| Crystal | Space group | System | Functional | Remark | Result |
|---|---|---|---|---|---|
| NbC | Fm-3m | interstitial vanadium atom | r²SCAN | - | net Bader charge of vanadium 1.10 e; magnetic moment on the V atom 0 μ_B; defect relaxation volume 19.8 Å3; minimum V-C distance 1.93 Å; minimum V-Nb distance 2.36 Å |
| Ti3SiC2 | P63/mmc | interstitial vanadium diffusion | r²SCAN | - | net Bader charge of the V atom in the transition state 0.24 e; m_V at the TS 1.78 μ_B; V_rel (saddle point) 14.2 Å3; shortest V-Si interatomic distance at the saddle point 2.34 Å; shortest V-Ti interatomic distance at the saddle point 2.55 Å |
| ZrB2 | P6/mmm | interstitial vanadium diffusion | r²SCAN | - | vanadium Bader net charge in the minimum-energy state 0.57 e; magnetic moment of the vanadium atom in the minimum-energy configuration 0 μ_B; defect-induced volume change upon relaxation, lowest-energy state 21.4 Å3; shortest V-Zr distance in the lowest-energy state 1.90 Å; shortest V-B distance in the lowest-energy state 2.09 Å |
| interstitially incorporated V in amorphous W4N | - | optimized from starting points in the largest free-volume pockets, avg. over sites | r²SCAN | a learned potential made the glass | Bader charge of V at the transition state of the easiest hop 0.97 e; volume assigned to vanadium by Bader partitioning at the transition state of the lowest-activation-energy hop 9.8 Å3; magnetic moment of V at the saddle point of the lowest-barrier hop 0 μ_B; V nearest-neighbor distance in the transition state of the easiest hop 1.94 Å |
| interstitially incorporated V in amorphous Mo2C | - | optimized from starting points in the largest free-volume pockets, avg. over sites | r²SCAN | a learned potential made the glass | QTAIM charge of V at the equilibrium position 0.96 e; V_Bader(V) at the energy minimum 9.3 Å3; on-site magnetic moment of vanadium in its relaxed configuration 0 μ_B; distance from V to its nearest neighbor at rest 2.02 Å |